Calculated properties

formula	system	functional	remark	result
amorphous In-Ga-Zn oxide (In:Ga:Zn = 5:1:6)	O atom (neighbours Zn at 1.96 Å (which has 4 O), Zn at 2.00 Å (4 O), In at 2.14 Å (5 O), In at 2.35 Å (6 O)), defect-free, quenched sample 5, 1 eV broadening, energy scale calibrated to ZnO's measured peak	r2SCAN with half a core hole	not checked against measurements; a learned potential made the glass	height of the only peak in the O K-edge absorption cross-section 1.23 Mb
the reaction AlCl3I* → AlCl3* + I* on Al/Cu-terminated θ-CuAl2(101)	-	harmonic transition-state theory on RPBE//rev-vdW-DF2	-	log10 k_fwd (s⁻¹) at 200 °C 12.2; log10 k_fwd (s⁻¹) at 300 °C 12.2; log10 k_fwd (s⁻¹) at 400 °C 12.3; log10 of the reverse rate constant in s⁻¹ at 300 °C, per site at unit coverages 4.3
Ge(100)-(2×1) saturated with coadsorbed OH and H (one of each per dimer, OH in a same-side arrangement along the row)	etch step (*Ge)2(*GeH)Ge(OH) + HF(g) + HF(g) → (*Ge)2GeF(OH) + *GeH2 + HF(g) (HF breaking the Ge-Ge dimer bond, with a second HF as the proton's relay), Ge centre, initial d(Ge–O) = 1.80 Å, d(Ge–Ge) = 2.44, 2.45, 2.51 Å, breaking the bond initially 2.51 Å long, 1.28 nm² cell	HSE06-D3(BJ)//r2SCAN+rVV10 with a ωB97M-V cluster correction	not checked against measurements	E(slab with both reactants co-adsorbed) − E(slab) − ΣE(isolated molecules) -1.53 eV; E(separated products) − E(separated reactants) -0.54 eV; energy change on forming the adsorbed products from the separated reactants -0.90 eV; desorption energy E_des of the volatile product 0.37 eV
clean InP(001)-2×4 with mixed dimers	reaction NH3(g) → NH2* + H* (dissociative adsorption; NH2 goes to the In atom and H to the P atom) at the two atoms of one dimer (bare In and bare P), 2.77 nm² cell	r2SCAN+rVV10	-	zero-point energy correction to the activation barrier from the adsorbed state -0.19 eV; ΔZPE (separated reactants → transition state) -0.10 eV; ΔE_ZPE for reactant adsorption before reaction 0.09 eV; ΔZPE of reaction from the separated reactants to the product -0.06 eV
interstitially incorporated Rh in amorphous AlN	average of the lowest-energy sites of the cells	DFT-r2SCAN	not checked against measurements; a learned potential made the glass	(+1/0) level relative to the valence band maximum 1.01 eV; (0/-1) level relative to the valence band maximum 1.27 eV
a-LaAlO₃	reaction Al-O + H2O → Al-OH + H-O of one molecule with one Al-O bond, one representative 1.75 Å bond forming angles of 85°, 121° and 126° at O, with 4 O ligands on the attacked Al and 2 Al and 2 La on the leaving O	r2SCAN+rVV10	this method missed its lab check on reaction energies; a learned potential made the glass; other bonds change too; the search is unsure in glasses with a metal	net reaction energy E_rxn (reference: molecule in vacuum and empty glass matrix, negative values favorable) 0.17 eV
O vacancy near the SiO₂/Al₀.₂₅Ga₀.₇₅N interface, polar faces of Al₀.₂₅Ga₀.₇₅N	interface 2, Al₀.₂₅Ga₀.₇₅N (0001̄) (N face)/amorphous SiO₂, d = 5.8 Å into the SiO₂, site bonded to 2 Si atoms	DFT-HSE06	one site in one model; a metastable level; a nearby site is lower; a lower state of another sort isn't counted; this method missed its lab check; includes rebonding	vertical transition level relative to the valence band maximum of Al₀.₂₅Ga₀.₇₅N, q = +1 → 0 4.29 eV; Franck-Condon shift in the final state of the +1 → 0 charge transition 3.11 eV; 1D configuration coordinate offset ΔQ, charge states +1/0 11.7 amu^½ Å
amorphous Ga-Zn-O with Ga:Zn = 5:1	O atom (bonded to 3 Ga at 1.85 to 1.94 Å), quenched, defect-free, sample ID 4	HSE06 on r2SCAN geometries	such values missed their lab check; a learned potential made the glass	¹⁷O quadrupolar coupling constant C_Q 6.90 MHz
a (111) superlattice of perovskite BaTiO3 and CaTiO3	2 and 2 cation planes in turn, stress-free, space group R3	HSE06 on r2SCAN+rVV10 geometries	not checked against measurements	theoretical Eg 3.96 eV
amorphous In-Ga-O with In:Ga = 3:1	O atom (bonded to 3 In and 1 Ga; 3.82 Å from the defect) at interstitial H (charge +1; as a hydroxyl; nearest metals Ga at 2.5 Å, In at 2.5 Å, Ga at 2.7 Å, In at 2.7 Å and Ga at 3.0 Å)	LAK on r2SCAN geometries	such values missed their lab check; a learned potential made the glass; includes a lasting rearrangement of the glass	¹⁷O quadrupolar coupling constant C_Q -2.82 MHz
surface reaction NH₃* → NH₂* + H* on the (211) face of iridium at an initial methylcyclopentadienyl (MeCp) coverage of 1.6 nm⁻²	slab area 1.82 × 10⁻¹⁴ cm² per cell	r2SCAN+rVV10//rev-vdW-DF2	the same calculation in rev-vdW-DF2 missed its lab check on clean surfaces' barriers	barrier height from the adsorbed reactant to the transition state 1.01 eV; Ea,rev (from separately adsorbed products) 1.81 eV
HfO₂/SiO₂ on strained Si₀.₇₅Ge₀.₂₅(001) lattice-matched in plane to Si	O atom (bonded to 2 Si at 1.58 to 1.74 Å with an angle of 141°; 2.7 Å from the defect's centre; 2.5 Å into the amorphous SiO2 from the Si0.75Ge0.25/SiO2 interface at the channel's upper face) at a Si dangling bond (backed by one Ge, one O and one Si) with added O (charge -1; 0.3 Å into the amorphous SiO2 from the Si0.75Ge0.25/SiO2 interface at the channel's upper face) in a stack	DFT-HSE06	one small model of the interface; the alloy is an ordered stand-in	O IAO charge (ground state) -0.94 e